PBEsol gives monoclinic ordered Sn0.75Ge0.25C [#8] a formation energy of 0.84 eV per atom.

HSE06 gives GeS2 [Fdd2] (remark: doubtful: it relaxed to a cell whose proportions differ from the given one's by over 8%) a formation energy of -0.41 eV per atom. In experiments on GeS2 (phase not stated), the formation enthalpy is -125.4 kJ/mol, or -0.4332 eV/atom (298 K).

r2SCAN gives tetragonal CaZn2GaAl [#119] a formation energy of -0.36 eV per atom.

HSE06 gives orthorhombic ordered AlAs0.6Sb0.4 [#44] a formation energy of -0.47 eV per atom.

r2SCAN predicts that orthorhombic AgCu2AuSn2 [#63] has a formation energy of 0.02 eV per atom.

HSE06 predicts that tetragonal Sc2Rh4Zn2B [#139] has a formation energy of -0.90 eV per atom.

LDA predicts that monoclinic Cd2Sn2PSb3 [#5] has a formation energy of 0.00 eV per atom.

PBEsol gives orthorhombic Sr8S2TeSe5 [#71] a formation energy of -2.04 eV per atom.